DFT results

| Compound | Space group | Case | Method | Remark | Magnetic moment [μB per atom] | expt. |
|---|---|---|---|---|---|---|
| Eu2CN2Cl2 | C2/m | - | DFT (PBEsol) | - | 2.00 | - |
| Fe1 Pd5 Sb1 | P4/mmm | -2.25% uniaxial strain along [110] | mBEEF | - | 0.00 | - |
| Na2CoF2Cl2 | C2/m | spins 90° spiral | DFT (PBEsol) | - | 0.00 | - |
| Co3 Ga1 Ru2 | Cmmm | on the lattice of Fe2Co3Ga | DFT (PBEsol) | - | 0.54 | - |
| Mn1 Pd6 Ta1 | P4/mmm | at 10 GPa | AM05 | - | 0.56 | - |
| Al3 Cd2 Cr1 O8 | R$\bar{3}$m | on the lattice of Zn2CrAl3O8 | DFT (PBEsol) | - | 0.21 | - |
| Br5 Cs2 I1 Mo1 | I4mm | -2.25% biaxial strain in the (001) plane | HSE06 hybrid DFT | - | 0.22 | - |
| Pt2 S6 V1 | R$\bar{3}$ | spins alternating (10-10) planes | r2SCAN meta-GGA | - | 0.00 | - |
| Ag2CoI4 | P-42m | spins up-up-down | HSE06 hybrid DFT | - | 0.14 | - |
| F6 Ni1 Sb1 | R$\bar{3}$ | - | LDA (VWN) | - | 0.15 | - |
| Ag2MoBr6 | R-3 | -0.5% uniaxial strain along [11-20] | r²SCAN+rVV10 | - | 0.22 | - |
| Co3 Ni3 Sn2 | R3m | - | BEEF-vdW | - | 0.55 | - |
| Cu1 La2 N3 | Immm | +1.2% biaxial strain in the (100) plane | DFT (PBEsol) | - | 0.04 | - |
| Fe1 Ni3 Pd1 Ti3 | P4mm | - | DFT (PBEsol) | - | 0.43 | - |
| Bi1 O3 V1 | R3c | - | DFT (PBEsol) | - | 0.40 | - |
| gadolinium ditelluride | P4/nmm | +2% uniaxial strain along [001] | HSE06 hybrid DFT | - | 2.33 | - |
| Co4 Cr1 Ga3 | P4/mmm | - | HISS | - | 0.94 | CoCr0.25Ga0.75 (alloy): saturation moment per atom 0.35 μB (0 K, quenched, bulk magnetic measurements) |
| Ni7 V1 | Fm$\bar{3}$m | - | vdW-DF-cx | - | 0.15 | - |
| USb | Pm-3m | - | r2SCAN meta-GGA | - | 1.51 | - |
| C$_{10}$H$_{10}$FeN$_4$O$_{10}$ | P$\bar{1}$ | at 3 GPa | rVV10 | - | 0.11 | - |
| Bi3 Fe2 O9 Ru1 | C2/m | - | HSE06 hybrid DFT | - | 0.73 | - |
| Pt4 Sn1 U1 | F$\bar{4}$3m | - | DFT (PBEsol) | doubtful | 0.34 | - |
| TiFe4In | F-43m | +2.4% biaxial strain in the (111) plane, other dimensions held | DFT-LDA | doubtful | 0.96 | - |
| Ir1 Mo1 O6 Ru1 | P$\bar{3}$m1 | at 2 GPa | r2SCAN meta-GGA | - | 0.21 | - |